Calculations on ordered Mg0.5Cd0.5S0.5Te0.5 (#160) with HSE06 yield a volume per atom of 28.9 Å³ per atom.
With PBEsol, we obtain for CsRbOsO2F4 (#8) (biaxial ε∥ = +3%, (001) plane) (remark: doubtful) a low-frequency dielectric constant of 12.4.
With PBEsol, we obtain for Na4GaI3Cl2 (Cm) an average high-frequency dielectric constant of 3.762 and a n_avg (long-wavelength limit, mean over directions) of 1.940.
With PBEsol, we obtain for ordered Ga0.25Al0.75Sb0.25As0.75 (#25) a ΔHf of -0.32 eV atom⁻¹.
Calculations on TiCrNiAl (#216) with LAK yield a calculated band gap Eg of 0.34 eV.
Calculations on Mo2IrNi (Pmmm) with HSE06 yield a density of states N(E) averaged over approximately EF ± 0.2 eV of 0.425 states/eV per atom and a mean Fermi speed of 6.609 10⁵ m/s.
With vdW-DF3-opt1, we obtain for In2PAs (P3m1) a calculated band gap Eg of 0.00 eV.
Calculations on BaBi2Te4 (#166) with r²SCAN+rVV10 yield a ΔHf of -0.73 eV atom⁻¹.
Calculations on BeCd4S5 (#119) with PBEsol yield a lowest q = 0 optical phonon frequency ν_opt (minus sign if imaginary) of 40.66 cm-1.
With r2SCAN, we obtain for Sr4Ir4CdInSi2 (#107) a D_calc of 7.944 g/cm^3, a mean nearest-neighbour distance of 2.705 angstrom, a lattice constant a of 6.163 angstrom, a unit-cell edge length c of 15.44 angstrom, an average distance between In and its 4 nearest neighbours of 2.712 angstrom and an average distance between Cd and its 4 nearest neighbours of 2.782 angstrom.
With r²SCAN+rVV10, we obtain for ZnHg2Te3 (#24) (remark: doubtful: it includes the strain energy of another functional's geometry) a ΔHf of -0.19 eV atom⁻¹.
With AM05+U, we obtain for ordered ZnS0.25Se0.5Te0.25 (#121) a single-crystal elastic constant C33 of 85.87 GPa, a single-crystal elastic constant C44 of 41.21 GPa, a Poisson's ratio (Voigt–Reuss–Hill average) of 0.287, a polycrystalline longitudinal sound velocity of 4.322 km/s, an isotropic aggregate VS of 2.361 km/s and a θD from the mean sound velocity of 278.8 K.